Calculations on the recoil ejection of N from the surface of initially clean Mo(110) surface with N at a coverage of 1.2 × 10¹⁴ cm⁻² (outermost N atom with 4 N-Mo bonds to the surface, 6.955 eV recoil along the outward surface normal, 0.84 nm² cell, 0 K, single trajectory) with r2SCAN molecular dynamics yield a magnetic moment within the N's atomic spheres (at 5.74 fs) of 0.00 μB, a magnetic moment within the N's atomic spheres (at 13.21 fs) of 0.89 μB, a magnetic moment within the N's atomic spheres (at 25.07 fs) of 1.58 μB, a magnetic moment within the N's atomic spheres (at 41.5 fs) of 1.79 μB and a magnetic moment within the N's atomic spheres (at 61.15 fs) of 1.87 μB.